Task: estimate the rev-vdW-DF2//r2SCAN+rVV10 result for the reaction HBr(g) → Br(surface) + 1/2 H2(g) on initially unpassivated aluminum (110) surface with bromine adsorbed to an areal density of 8.9 atoms/nm² (0.90 nm² cell) (remark: r2SCAN+rVV10 missed its lab check; a rebuilt layer, which a real surface needn't reach).
Answer: mean reaction energy (from zero up to this coverage) -1.45 eV

Q: What does r2SCAN give for B-substituted AlN in the layered hexagonal phase, kept flat, with B at 4.17% cation-site occupancy (stress-free, one quasi-random Al46B2N48 cell) (remark: not checked against measurements)?
A: The lattice constant a is 3.250 Å and the lattice constant c is 4.207 Å.

Q: What does RPBE//rev-vdW-DF2 give for the loss of one Cl atom from adsorbed AlH(CH$_{3}$)$_{2}$Cl to the Al/Rh-terminated RhAl(110) surface, leaving AlH(CH$_{3}$)$_{2}$* and Cl* (remark: this method puts whole depositions too far uphill; a bond is so stretched that an adsorbate may be little more than its pieces)?
A: The reaction energy (each species adsorbed separately) is -0.02 eV.

Q: What does ωB97M-V/SMD//B3LYP-D4 give for the aqueous cleavage of the Si-N bond of SiF3-NH2 (a cluster model of silicon nitride) by water (helped by H3PO4) (3 further explicit waters, etchant at 1 mol/L, an alternative to the lowest path found, associative path) (remark: this method missed its lab check; ωB97M-V's Si-N barriers are far below those from measured etch rates)?
A: The Gibbs energy barrier at 25 °C (largest rise from the reactants or any minimum reached first) is 66.3 kJ/mol.

Task: estimate the r2SCAN result for an O vacancy in a stack of orthorhombic Hf0.5Zr0.5O2 between W(001) electrodes with 6.0 more O per nm² (2.1 Å from the electrode's outer plane at interface 1, at a site bonded to 1 W + 2 Zr, 7.5×10¹³ per cm²) (remark: one site in one model; not checked against measurements).
Answer: formation energy at the electrode's Fermi level (against O2 molecules) 4.72 eV, scavenging energy to move this site's O into the electrode (negative if favourable) (between the electrode's inner atoms) 4.61 eV and energy to move this site's O to the nearer interface (negative if favourable) 0.54 eV

Q: What does PBEsol ΔSCF on r2SCAN geometries give for interstitial N in InGaZnO4 (P2/m) (Ga and Zn ordered in rows, charge +3, atom: In with 6 O at 2.09 to 2.37 Å and 1 N at 2.33 Å, 2.3 Å from the defect) (remark: such values missed their lab check, which had only other elements)?
A: The core-level In 3d binding-energy shift (relative to the same site in the perfect crystal) is 0.92 eV and the core-level In 3d binding-energy shift (relative to the mean over In's sites in the perfect crystal) is 0.90 eV.

Task: estimate the ωB97M-V//ωB97X-D3(BJ) result for gaseous BHFCl (name: chlorofluoroborane).
Answer: vertical ionization energy 12.34 eV and adiabatic ionization energy 11.92 eV

Task: estimate the HSE06 + transition-state theory with a kT/h prefactor result for near-interface Si dangling bond (back bonds: 2 Si, 1 O) in HfO$_{2}$ on Si(001) (0.6 Å into the Si from interface 2, the lower (001) face of Si against HfO2, total charge 0, reaction: Si-H → H in one of that atom's back bonds) (remark: one path at one site in one model; this method missed its lab check).
Answer: log10 of the zero-point-corrected forward rate per second (at 125 °C) -12.8 and log10 of the zero-point-corrected forward rate per second (at 400 °C) -2.0

Task: estimate the r2SCAN+rVV10 result for the reaction [C5H7O2]* + Ru(C6H6)(chd) → [C5H7O2]Ru(C6H6)* + chd (Ru(C6H6)(chd) = (benzene)(1,3-cyclohexadiene)ruthenium) at a full inhibitor layer of acetylacetone (enol) (bound by Hacac + NH2* → C5H7O2* + NH3; 3.4 per nm²), less one molecule per cell, on a-Si$_{3}$N$_{4}$ surface bearing 4.3 NH$_{2}$ groups and 4.3 NH groups per nm² (1.16 nm² cell) (remark: not checked against measurements; from a constrained structure, not a true saddle; its edge-sharing tetrahedra may be unusually reactive; one patch of a glass that a learned potential made; the slab has a lower form; the true top may be higher).
Answer: transition-state energy (relative to the separated reactants) 2.02 eV and activation barrier (from the adsorbed state) 2.71 eV

Q: What does CCSD(T)//ωB97X-D3(BJ) give for the gas-phase electron-impact dissociative ionization e + LaF$_{2}$ → LaF⁺ + F + 2e (remark: not checked against measurements)?
A: The thermochemical threshold energy at 0 K is 12.20 eV.

Task: estimate the rev-vdW-DF2 result for the Sc(N(CH$_{3}$)$_{2}$) surface species on Al$_{3}$Sc(111) whose outermost layer consists of Al and Sc atoms.
Answer: shortest bond from adsorbate Sc to surface Al 2.72 Å, shortest bond from adsorbate Sc to surface Sc 3.27 Å, shortest bond from adsorbate N to surface Sc 2.25 Å, Sc-C bond length within the adsorbate 2.64 Å, C-H bond length within the adsorbate 1.14 Å and Sc-N bond length within the adsorbate 2.16 Å

Task: estimate the r2SCAN result for brittle cleavage parallel to the (100) crystallographic plane of cubic NbC (Fm$\bar{3}$m) (cut between atomic planes 2.24 Å apart, with Nb and C outermost on both sides).
Answer: rigid separation energy (at a rigid opening of 0.15 Å) 0.186 J/m², rigid separation energy (at a rigid opening of 0.3 Å) 0.598 J/m², rigid separation energy (at a rigid opening of 0.4 Å) 0.916 J/m², rigid separation energy (at a rigid opening of 0.45 Å) 1.076 J/m², rigid separation energy (at a rigid opening of 0.6 Å) 1.542 J/m² and rigid separation energy (at a rigid opening of 0.8 Å) 2.084 J/m²

Q: What does r2SCAN give for the (103) twin boundary in MnP-type NiSi (remark: a lower structure may exist)?
A: The shortest Ni-Ni distance is 2.53 Å, the shortest Ni-Si distance is 2.22 Å and the shortest Si-Si distance is 2.33 Å.

Q: What does transition-state theory with Eckart tunneling on r2SCAN-D4//ωB97X-D3(BJ) give for the gas-phase ligand exchange Mo(N(CH3)2)4 + SiH2Cl2 → Mo(N(CH3)2)3Cl + SiH2ClN(CH3)2 (remark: not checked against measurements)?
A: The log10 of the rate constant in cm³ molecule⁻¹ s⁻¹ (100 °C, high-pressure limit) is -20.2, the log10 of the rate constant in cm³ molecule⁻¹ s⁻¹ (200 °C, high-pressure limit) is -19.2, the log10 of the rate constant in cm³ molecule⁻¹ s⁻¹ (300 °C, high-pressure limit) is -18.5 and the log10 of the rate constant in cm³ molecule⁻¹ s⁻¹ (400 °C, high-pressure limit) is -18.0.

Q: What does PBEsol give for the band of the antisymmetric C-H stretch of CH2 bonded to two C (mixed with the antisymmetric C-H stretch of CH2 bonded to C and Si; one mode per cell) at the reacting site after the step O-H* + Si(nPr)(OMe)3 → O-Si(nPr)(OMe)2* + MeOH on a-SiO$_{2}$ with 4.1 surface OH sites per nm² (1.5 nm² cell) (remark: one small patch, and a learned potential made the glass; the product may have lower forms)?
A: The mean length of the stretching bonds is 1.106 Å.

Q: What does scalar-relativistic r2SCAN give for an isolated neutral Be–Ni atom pair (lowest electronic state found, the interaction energy over the bare nuclei's repulsion) (remark: not checked against measurements)?
A: The screening function (0.35 Å apart) is 0.138, the screening function (0.4 Å apart) is 0.112, the screening function (0.45 Å apart) is 0.0920, the screening function (0.5 Å apart) is 0.0759, the screening function (0.6 Å apart) is 0.0507 and the screening function (0.7 Å apart) is 0.0331.